First-principles data

wurtzite GaN [P6$_{3}$mc], platinum interstitial defect (Pt$_{\mathrm{i}}$), charge +3, spin 1/2, about C1 symmetry, nucleus: Ga with 4 N at 1.82 to 2.09 Å and 1 Pt at 2.40 Å, 2.4 Å from the atom with the most spin / HSE06 (remark: this charge is never the stable one; the isotropic part lacks core polarization) / ⁶⁹Ga isotropic hyperfine coupling: -29.5 MHz / axial hyperfine coupling constant b of ⁶⁹Ga (with A∥ = a + 2b): 1.37 MHz
beta-Ga$_{2}$O$_{3}$, beryllium–tin defect pair (Be$_{\mathrm{Ga}}$–Sn$_{\mathrm{Ga}}$), charge +1, spin 1/2, on the Ga site with 4 O at a mean 1.84 Å and the Ga site with 6 O at a mean 2.00 Å, about Cs symmetry, nucleus: Ga with 6 O at 1.92 to 2.10 Å, 2.1 Å from the atom with the most spin, mean of 2 alike / PBEsol on HSE06 geometries (remark: the isotropic part lacks core polarization) / ⁶⁹Ga isotropic hyperfine coupling: -52.2 MHz / axial hyperfine coupling constant b of ⁶⁹Ga (with A∥ = a + 2b): -0.89 MHz